Formula, Space group, Case, Method, Result
CoMgO2, Pmn2_1, +2% biaxial (010) strain at constant perpendicular cell length, PBEsol, mean distance to the nearest neighbour 1.978 Å; shortest distance from O to its first shell of neighbours 1.971 Å; longest distance from O to its first shell of neighbours 2.002 Å
BiNbO6Pb2, Amm2, same cell size and shape as Ba2BiNbO6, r²SCAN, mean distance to the nearest neighbour 2.064 Å; mean distance from the Pb site to its 11 nearest neighbours 3.079 Å
SnSi3O8, P1, on the lattice of Si3GeO8, r²SCAN, mean distance to the nearest neighbour 1.642 Å; mean distance from the Sn site to its 4 nearest neighbours 1.935 Å
GeSc2SeTe3, -, freestanding sheet, PBE, mean distance to the nearest neighbour 2.810 Å; height between the outermost atoms 10.94 Å; lattice constant a 4.041 Å; mean distance from the Sc site to its 6 nearest neighbours 2.928 Å